Calculated properties

At the rev-vdW-DF2 level, a sheet of monoclinic S6 Sn2 Zr1 (C2/m) (2-layer) shows an electron affinity of 5.91 eV. At the r²SCAN level, a (11-20) film of C1 Si3 (approx. thickness 8 Å, Sn instead of the outermost Si) shows a work function of 4.17 eV. At the PBEsol level, a (11-20)-oriented norsethite BaMgC2O6 surface (R-3m) (slab thickness = 7.5 Å) shows a surface energy of 0.84 J/m2. According to r²SCAN, a (0001)-oriented hcp Cu surface (P63/mmc) (slab thickness = 10.3 Å) has a density of states within about 0.2 eV of the Fermi level of 0.339 states/eV per atom. At the PBEsol level, a (11-20)-oriented rhombohedral K1 O2 Sc1 surface (R-3m) (slab thickness = 9.6 Å) shows an electron affinity of 1.07 eV. According to r²SCAN+rVV10, a (0001) film of Mg1 O3 Ti1 (~9 Å thick) has a calculated smallest direct gap of 4.166 eV. According to r²SCAN, a (100) film of Pd2 Si2 Th1 (approx. thickness 10 Å, Mn instead of the outermost Pd) has a density of states within about 0.2 eV of the Fermi level of 0.541 states/eV per atom, a spin polarisation near the Fermi level of 7.87 % and a largest spin moment on one atom of 3.425 μB. According to PET-OMat-S (machine-learned potential), P on the Se site (P_Se) in trigonal Pb1 S1 Se1 Sn1 (P3m1) (substitution level 1/9) (remark: doubtful: it includes the strain energy of another functional's geometry) has a substitution energy of 1.35 eV. At the SevenNet-0 (machine-learned potential) level, a (10-10)-oriented trigonal Cr1 Mn3 Te4 surface (P-3m1) (slab thickness = 3.6 Å) (remark: not the ground state) shows a surface energy of 0.41 J/m2. At the PBE level, SiSn (P3m1) (remark: doubtful) shows a density of states within about 0.4 eV of the Fermi level of 0.148 states/eV per atom. At the PBEsol level, neutral B on the As site (B_As) (site 1 of 4) in orthorhombic As6 B1 Ga5 (Pmm2) (supercell of 24 atoms) (remark: doubtful: the result may have an error that comes from the set-up or the analysis) shows a mean outward shift of the defect site's first shell of neighbours of -0.238 Å. According to r²SCAN, a (11-20)-oriented trigonal In1 N3 Sc1 Y1 surface (P3m1) (slab thickness = 10.1 Å) has a surface energy of 2.15 J/m2. According to LDA, a sheet of monoclinic S3 Se1 Sn2 (Cm) (2-layer) (remark: doubtful) has a mean electron effective mass of 0.35 m_e. According to HSEsol, trigonal As1 Br1 V1 (P3m1) has a calculated band gap of 0.00 eV. According to MACE-MPA-0 (machine-learned potential), a neutral Hf vacancy in a sheet of HfSe2 (under +1% of biaxial strain in its plane, 36-atom cell, Hf-rich) has a formation energy of 6.06 eV. At the PBE level, Sb on the Ge site (Sb_Ge) (next to 6 Te) in trigonal Ge2 Se1 Sn1 Te2 (P3m1) (substitution level 1/8) shows a substitution energy of 0.66 eV. According to PET-OMat-S (machine-learned potential), neutral Ag on the Se site (Ag_Se) (next to 3 Cr and 1 In) in cubic Ag1 Cr4 In1 Se8 (F-43m) (28-atom supercell, referenced to the pure elements) has a formation energy of 2.46 eV. According to r²SCAN+D3(BJ), a (100)-oriented tetragonal Be2 Ca1 Ge2 surface (P4/nmm) (slab thickness = 6.0 Å) (remark: doubtful: it includes the strain energy of another functional's geometry) has a surface energy of 1.24 J/m2. According to PBE, a neutral Cr monovacancy (V_Cr) (site 1 of 3) in rhombohedral Cr2Se3 (supercell of 30 atoms) has a mean outward shift of the defect site's first shell of neighbours of 0.002 Å and a largest shift of a host atom of 0.198 Å. According to PBE, the (100) surface of Mg2SnO4 (Pbam) (7.8 Å film) has a surface energy of 1.49 J/m2. At the LDA level, Pd on the Cu site (Pd_Cu) in tetragonal Ag1 Cu1 Ga2 Se4 (I-4) (substitution level 1/4) shows a calculated gap between filled and empty levels of 0.000 eV. According to r²SCAN, tetragonal Ge1 Sn1 (I-4m2) has an energy of mixing from Ge and Sn in the Fd-3m structure of 30.71 meV/atom. At the LDA level, monoclinic Al6 As2 P1 Sb3 (Pm) shows a formation energy of -0.34 eV/atom. At the SevenNet-0 (machine-learned potential) level, Cd2AlGa3S8 (C2) shows a transverse speed of sound in a polycrystal of 2.300 km/s and an elastic Debye temperature of 265.7 K.